* SrAlSiN$_{3}$ in P2$_{1}$: r²SCAN+rVV10, with faces that a learned potential relaxed and DFT didn't 5 nm particle formation energy from slabs optimized with a machine learning potential rather than DFT -1.339 eV per atom
* ordered Hf$_{0.5}$Zr$_{1.5}$N in R$\bar{3}$m: r²SCAN+rVV10, with faces that a learned potential relaxed and DFT didn't 5 nm particle formation energy from slabs optimized with a machine learning potential rather than DFT -1.061 eV per atom
* V$_{3}$C in Cmcm: r²SCAN, with faces that a learned potential relaxed and DFT didn't 5 nm particle formation energy from slabs optimized with a machine learning potential rather than DFT -0.131 eV per atom
* Sr$_{3}$MnTi$_{2}$O$_{9}$ in P4/mmm: r²SCAN, with faces that a learned potential relaxed and DFT didn't 5 nm particle formation energy from slabs optimized with a machine learning potential rather than DFT -3.048 eV per atom